DFT results

Cl(i) in alpha-AlF3 was studied in DD-RSH-CAM (remark: the guest may have taken a host atom's site; this charge state isn't settled), where its distance from the Cl atom to its nearest neighbour, F (charge +5) equals 1.48 Å.
Cl(i) in rutile MgF2 was studied in DFT-r2SCAN (remark: the guest may have taken a host atom's site), where its distance from the Cl atom to its nearest neighbour, F (charge +3) equals 1.78 Å and its distance from the Cl atom to its nearest neighbour, F (charge +2) equals 1.78 Å.
Cl(F) in CaF2 (space group Fm-3m) was studied in DFT-HSE06, where its distance from the Cl atom to its nearest neighbour, F (charge +4) equals 1.68 Å, its displacement of the Cl atom from the lattice site (charge +4) equals 1.81 Å, its distance from the Cl atom to its nearest neighbour, F (charge +2) equals 1.83 Å and its displacement of the Cl atom from the lattice site (charge +2) equals 0.04 Å.